YAgSeTe (Cmm2), neutral Se vacancy, 32-atom cell | r2SCAN | average outward breathing displacement of the defect's nearest neighbours -0.460 Å | largest displacement of a host atom 1.383 Å
BaSrCu (P1) | PBEsol | cell parameter a 4.320 Å | b 7.438 Å | lattice parameter c 8.033 Å
In2GaPAs2 (Pm) | r²SCAN0 | calculated largest gap near EF 1.503 eV | calculated E_gap (HOMO-LUMO) 1.503 eV
YCo2Ga2 (Cmme), Ti dopant on an Y site (Ti(Y)), on 1 of 6 sublattice sites | r²SCAN+SOC (remark: doubtful: it includes the strain energy of another functional's geometry) | substitutional energy 1.69 eV
Si2GeSn (I212121), Ga dopant on a Si site (Ga(Si)) (next to 2 Ge and 2 Si), on 1 of 16 sublattice sites | HSE06 (remark: doubtful: it includes the strain energy of another functional's geometry) | substitutional energy 0.26 eV
TaSi2 (P3212), Sr dopant on a Ta site (Sr(Ta)), on 1 of 9 sublattice sites | optPBE-vdW | density of states N(E) averaged over approximately EF ± 0.4 eV 0.296 states/eV per atom
CaRuRhC2 (I-4m2), (100) surface plane, 14.8 Å thick | LDA | density of states N(E) averaged over approximately EF ± 0.2 eV 0.383 states/eV per atom
Cd3ZnS4 (Pm), neutral S-site vacancy (V(S)) (site 3 of 8), 32-atom host supercell, chemical potentials taken from the elemental phases | SevenNet-l3i5+D3(BJ) (machine-learned potential) | formation enthalpy 3.11 eV
Ba2Au3Si (Pmm2), neutral Au-site vacancy (V(Au)) (next to 2 Si), 24-atom host supercell, chemical potentials taken from the elemental phases | MACE-MPA-0 (machine-learned potential) | formation enthalpy 1.71 eV
K2SrZn2Se2S2 (Cm) | SevenNet-0+D3(BJ) (machine-learned potential) | vt (polycrystal) 1.834 km s⁻¹ | θD from elastic constants 206.1 K
In3Al2NP4 (Cm), neutral Al-site vacancy (V(Al)) (next to 1 N), 30-atom host supercell, chemical potentials taken from the elemental phases | r²SCAN+D3(BJ) (remark: doubtful: it includes the strain energy of another functional's geometry) | formation enthalpy 4.14 eV
ZrNbGe2Sb2 (P4mm) | r2SCAN | cell parameter a 3.773 Å | lattice parameter c 8.482 Å
D022 VPt3 (I4/mmm), (100) surface, 7.7 Å film | PBEsol | density of states N(E) averaged over approximately EF ± 0.2 eV 1.131 states/eV per atom | spin polarization P close to the Fermi level 10.12 % | largest local spin magnetic moment μ_spin 0.852 Bohr magnetons
TiRhZn (P-3m1), Hf dopant on a Ti site (Hf(Ti)), on 1 of 12 sublattice sites | r2SCAN | substitutional energy 0.06 eV
HfPt2S3Se3, Te substituting for S (site 2 of 3) in a sheet, 1 in 9 | TM | IP 5.47 eV
Ca4MgTe5 (R-3m), (11-20) surface plane, 8.8 Å thick | rSCAN (remark: doubtful: it includes the strain energy of another functional's geometry) | specific surface energy 0.59 J/m2
Pd5ZnSe (P4/mmm), Cl dopant on a Se site (Cl(Se)), on 1 of 4 sublattice sites | MS0 | density of states N(E) averaged over approximately EF ± 0.4 eV 0.424 states/eV per atom
MnS2O6F2 (P-3), neutral O-site vacancy (V(O)), 33-atom simulation cell | DD-r²SCANH | calculated largest gap near EF 8.966 eV | calculated E_gap (HOMO-LUMO) 8.966 eV | net spin magnetic moment per cell 15 Bohr magnetons | largest local spin magnetic moment μ_spin 4.678 Bohr magnetons
Ti3VO8 (P2/m), Cl dopant on an O site (Cl(O)) (site 4 of 4), on 1 of 32 sublattice sites | r²SCAN+D3(BJ) (remark: doubtful: it includes the strain energy of another functional's geometry) | substitutional energy 2.67 eV
Ni3CuSn3 (Cm) | r²SCAN+rVV10 | density of states N(E) averaged over approximately EF ± 0.2 eV 0.503 states/eV per atom
SnGe2Si5 (P-42m), Sb dopant on a Sn site (Sb(Sn)), on 1 of 4 sublattice sites | AM05 | calculated E_gap (HOMO-LUMO) 0.000 eV
Ga2SeS (Pm), ultrathin sheet, 1 monolayer | rVV10 | IP 6.11 eV
Mg5Zr4 (I4/mmm) | HSEsol | cell volume per atom 22.3 Å³ per atom
AgSb3Te4 (I4/mmm) | HSE06 | density of states N(E) averaged over approximately EF ± 0.4 eV 0.377 states/eV per atom